Computed values

According to PBE0-D3(BJ)//ωB97X-D3(BJ), the vapor-phase ligand metathesis of NiCl<sub>2</sub> with SiH<sub>2</sub>Cl<sub>2</sub> giving NiHCl and SiHCl<sub>3</sub> (remark: not checked against measurements) has an enthalpy change of the reaction at 298 K of 51.1 kJ/mol.
At the CCSD(T)//ωB97X-D3(BJ) level, the gas-phase insertion SiH3N(CH3)2 + SiHCl → CH3N(CH3)SiH2SiH2Cl shows an enthalpy change of the reaction at 298 K of -182.3 kJ/mol.
At the PW6B95-D3(BJ)//ωB97X-D3(BJ) level, gas-phase silyl group transfer between WBr5 and SiHCl3 producing W(SiCl3)Br4 and HBr (remark: not checked against measurements; strong spin-orbit coupling is left out) shows an enthalpy change of the reaction at 298 K of 73.0 kJ/mol.
At the r2SCAN-D4//ωB97X-D3(BJ) level, the gas-phase ligand exchange MoCp2Cl2 + Si2H6 → MoHCp2Cl + SiH3SiH2Cl (remark: not checked against measurements) shows an enthalpy change of the reaction at 298 K of -39.1 kJ/mol.
At the PBE0-D3(BJ)//ωB97X-D3(BJ) level, the gas-phase addition WOF4 + N2H4 → W(NH2NH)(OH)F4 (remark: not checked against measurements) shows an enthalpy change of the reaction at 298 K of -36.3 kJ/mol.
At the PW6B95-D3(BJ)//ωB97X-D3(BJ) level, the gas-phase protolysis Ir(acac)(cod) + (CH3)3CNH2 → Ir((CH3)3CNH)(cod) + Hacac (Hacac: acetylacetone (enol), acac: acetylacetonate, cod: 1,5-cyclooctadiene) (remark: the same calculation in ωB97M-V missed its lab check on transition metals' reaction enthalpies) shows an enthalpy change of the reaction at 298 K of 145.5 kJ/mol.
At the r2SCAN-D4//ωB97X-D3(BJ) level, the homogeneous gas-phase protolytic reaction between RhH<sub>2</sub>F<sub>4</sub> and H<sub>2</sub> producing RhH<sub>3</sub>F<sub>3</sub> and HF (remark: the same calculation in ωB97M-V missed its lab check on transition metals' reaction enthalpies; a species has a lower, rearranged form; a species is a high-lying quartet, not what would really form) shows an enthalpy change of the reaction at 298 K of -120.8 kJ/mol.
At the PBE0-D3(BJ)//ωB97X-D3(BJ) level, the homogeneous gas-phase protolytic reaction between MoHCl<sub>3</sub> and H<sub>2</sub> producing MoH<sub>2</sub>Cl<sub>2</sub> and HCl (remark: the same calculation in ωB97M-V missed its lab check on transition metals' reaction enthalpies) shows an enthalpy change of the reaction at 298 K of 130.5 kJ/mol.
According to r2SCAN-D4//ωB97X-D3(BJ), the gas-phase ligand exchange Ni(dmap)2 + AlH3 → NiH(dmap) + AlH2(dmap) (dmap: 1-dimethylamino-2-propoxide) (remark: not checked against measurements) has an enthalpy change of the reaction at 298 K of -54.3 kJ/mol.
According to ωB97M-V//ωB97X-D3(BJ), the gas-phase protolysis MoO2(acac)2 + H2O2 → MoO2(acac)(OOH) + Hacac (Hacac: acetylacetone (enol), acac: acetylacetonate) (remark: this method missed its lab check on transition metals' reaction enthalpies) has an enthalpy change of the reaction at 298 K of 29.1 kJ/mol, a Gibbs free energy of the products relative to the reactants at 100 °C and 1 bar of 18.0 kJ/mol, a Gibbs free energy of the products relative to the reactants at 200 °C and 1 bar of 14.7 kJ/mol, a Gibbs free energy of the products relative to the reactants at 300 °C and 1 bar of 11.3 kJ/mol and a Gibbs free energy of the products relative to the reactants at 400 °C and 1 bar of 7.9 kJ/mol.
According to PBE0-D3(BJ)//ωB97X-D3(BJ), the homogeneous gas-phase protolytic reaction between Ta(CH<sub>3</sub>)<sub>3</sub>Cl<sub>2</sub> and CH<sub>3</sub>SH producing Ta(CH<sub>3</sub>S)(CH<sub>3</sub>)<sub>2</sub>Cl<sub>2</sub> and CH<sub>4</sub> (remark: the same calculation in ωB97M-V missed its lab check on transition metals' reaction enthalpies) has an enthalpy change of the reaction at 298 K of -107.5 kJ/mol.
According to CCSD(T)//ωB97X-D3(BJ), the gas-phase silylation ReCl5 + SiH2Cl2 → Re(SiHCl2)Cl4 + HCl (remark: not checked against measurements; strong spin-orbit coupling is left out; an atom bridges the metal and another atom in the product) has an enthalpy change of the reaction at 298 K of 33.5 kJ/mol.